PBEsol (partly with r2SCAN force constants) + T-matrix gives a Ti-for-C substitution (Ti_C) in 4H-silicon carbide (4H polytype, hexagonal (h) C site, charge +2, Ti relaxed off the site, like an interstitial beside a vacancy) (remark: not checked against measurements; the defect's scattering is probably a little low; a charged defect's resonance can depend on the cell's size; from a small supercell, whose images affect the defect strongly) a lowest frequency of resonant phonon scattering, identified from phase shifts, sharp or broad of 4.6 THz.